Computed values

formula; symmetry; system; theory; remark; result
Ga6TeS2Se3; P321; -3.6% biaxial strain parallel to (0001); PBE+D3(BJ); doubtful; energy relative to the unstrained cell 24.91 meV/atom
zeta′-Ag2Ga; -; +0.5% biaxial strain parallel to (0001); PBEsol; doubtful; density of states within about 0.2 eV of the Fermi level 0.299 states/eV per atom